Simulation summary

formula; method; γ_int [J/m2]
ErS on AlGaN2(000-1); DFT-r2SCAN; 0.63